Calculated properties

TASK predicts that Cu2ZnSiTe2S2 (C2) has a calculated difference between the minimum direct gap and the fundamental gap with the TASK functional of 0.00 eV.
TASK predicts that Na1 Nd1 O4 Ti1 (P4/nmm) (remark: 4f levels left out) has a calculated difference between the minimum direct gap and the fundamental gap with the TASK functional of 0.07 eV.
TASK gives Hg1 Se4 Zn3 (Pmn21) a calculated difference between the minimum direct gap and the fundamental gap with the TASK functional of 0.00 eV.
TASK gives Ge1 O8 Zr3 (I-42m) a calculated difference between the minimum direct gap and the fundamental gap with the TASK functional of 0.13 eV.
TASK predicts that BaCa(CO3)2 (P21/m) has a calculated difference between the minimum direct gap and the fundamental gap with the TASK functional of 0.04 eV.
TASK predicts that Al1 Cu2 Ga1 S2 Se2 (C2) has a calculated difference between the minimum direct gap and the fundamental gap with the TASK functional of 0.00 eV.
TASK gives SiB3 (Imma) a calculated difference between the minimum direct gap and the fundamental gap with the TASK functional of 0.04 eV.
TASK predicts that ilmenite-type magnesium metagermanate has a calculated difference between the minimum direct gap and the fundamental gap with the TASK functional of 0.13 eV.